BEEF-vdW predicts that In(Au) in Au2Pt7Sr3 (C2/m) (1 in 6) (remark: doubtful: it includes the strain energy of another functional's geometry) has an energy of substitution of -0.21 eV.
PET-MAD-S 1.6 (machine-learned potential) gives In(Sn) in SnCuAg2S4 (I-4) (1 in 4) an energy of substitution of 0.10 eV.
DFT-PBEsol predicts that Na(Ga) (3-fold site) in Ga3Fe (P4_2/mnm) (1 in 24) has an energy of substitution of 2.20 eV.
vdW-DF-C09 gives Rh(Ir) in Zn5CuIr2 (I4/mmm) (1 in 8) (remark: doubtful: it includes the strain energy of another functional's geometry) an energy of substitution of -0.49 eV.
vdW-DF-cx predicts that Zn(Au) in Sn3Cu4Au (Pmm2) (1 in 4) (remark: doubtful: it includes the strain energy of another functional's geometry) has an energy of substitution of -0.03 eV.
r2SCAN+SOC gives substitutional vanadium on the titanium site (site 2 of 2) in SnTi3C (C2/m) (1 in 18) (remark: doubtful: it includes the strain energy of another functional's geometry) an energy of substitution of 0.72 eV.
r2SCAN+rVV10 predicts that substitutional vanadium on the chromium site in CrScO4 (Cmcm) (1 in 6) (remark: doubtful: it includes the strain energy of another functional's geometry) has an energy of substitution of -2.77 eV.
r2SCAN+rVV10 gives W(Mo) in Chevrel-phase Mo3Se4 (1 in 12) an energy of substitution of 0.45 eV.
SevenNet-l3i5 (machine-learned potential) gives Ge(Al) (site 1 of 5) in Al5ScN6 (P3m1) (1 in 20) an energy of substitution of 2.56 eV.
N12 gives S(O) (4-fold site) in Zr2BiNaO6 (R3) (1 in 18) an energy of substitution of 2.97 eV.
DFT-PBEsol predicts that Cl(O) (site 4 of 8) in V2WNbO8 (Cm) (1 in 24) (remark: doubtful: the cell isn't fully relaxed) has an energy of substitution of 3.65 eV.
DFT-HSE06 gives Ga(Si) in Al4Pd2LaSi (P4/nmm) (1 in 4) an energy of substitution of 0.35 eV.
DFT-HSE06 predicts that Al substituting for In in Ti5In3 (P63/mcm) (1 in 12) (remark: doubtful: it includes the strain energy of another functional's geometry) has an energy of substitution of -0.56 eV.
DFT-PBEsol predicts that Hg(Ga) (next to 4 Au and 8 Rh) in Ga2AuRh4Mn (P4/mmm) (1 in 8) has an energy of substitution of 1.37 eV.
DFT-PBEsol gives Ge(Al) (next to 3 Mg and 6 Y) in AlYMg (P31m) (1 in 9) an energy of substitution of -1.10 eV.
DFT-HSE06 predicts that N(C) (next to 6 Ti) in Ga2TaTi3C2 (P3m1) (1 in 8) has an energy of substitution of -1.87 eV.
MACE-MPA-0 (machine-learned potential) gives Ni(Co) in Ga2Co (Fddd) (1 in 12) an energy of substitution of -0.20 eV.
DFT-HSE06 gives Lu substituting for Sr (10-fold site) in Sr3V2O8 (R-3m) (1 in 6) (remark: doubtful: it includes the strain energy of another functional's geometry) an energy of substitution of 1.01 eV.
DFT-PBEsol predicts that In substituting for V in CaV2O5 (Pmmn) (1 in 8) (remark: not the ground state) has an energy of substitution of 2.68 eV.
DFT-r2SCAN predicts that Zr(V) in cubic V2HfO7 (Pa-3) (1 in 8) has an energy of substitution of 0.99 eV.
r2SCAN+SOC gives Lu(Sc) in Cu4RhSc (F-43m) (1 in 4) an energy of substitution of -0.04 eV.
DFT-r2SCAN gives As(Si) in Ti3Si (Cmcm) (1 in 8) (remark: doubtful: the cells may differ in a second way, such as a distortion that only some of them made, so their differences needn't come from the stated change) an energy of substitution of -0.62 eV.
PET-OMAD-S (machine-learned potential) gives K substituting for Ba in BaW2O6 (C2/m) (1 in 4) an energy of substitution of 2.50 eV.
DFT-r2SCAN predicts that Ag substituting for Cu in stannite Cu2CdGeSe4 (I-42m) (1 in 8) has an energy of substitution of 0.27 eV.
r2SCAN-L predicts that Co(Mo) in GaMo2C MAX phase (P6_3/mmc) (1 in 16) (remark: doubtful: it includes the strain energy of another functional's geometry) has an energy of substitution of 0.55 eV.
SevenNet-0 (machine-learned potential) gives Fe(Pt) (site 1 of 4) in Ni3Pt4CoSi8 (Pm) (1 in 8) an energy of substitution of 0.40 eV.
PET-OMat-S (machine-learned potential) predicts that Rh substituting for Ge (site 1 of 3) in CaGe2O5 (P-1) (1 in 8) has an energy of substitution of 3.09 eV.
DFT-HSE06 gives S(P) (next to 3 Ta and 3 W) in MoW2TaP4 (P-6m2) (1 in 16) an energy of substitution of 0.69 eV.
DFT-HSE06 gives Nb(W) in W2B (I4/mcm) (1 in 16) an energy of substitution of -0.60 eV.
DFT-r2SCAN gives Zn(In) in InNiLa (P31m) (1 in 9) an energy of substitution of 0.57 eV.
DFT-r2SCAN predicts that Y substituting for Sc in Sc2TiNbGe2 (P-4m2) (1 in 8) has an energy of substitution of 0.17 eV.
BEEF-vdW gives Sb(Ge) (10-fold site) in Fe6ScGe4 (R-3m) (1 in 16) (remark: not the ground state; doubtful: it includes the strain energy of another functional's geometry) an energy of substitution of 0.87 eV.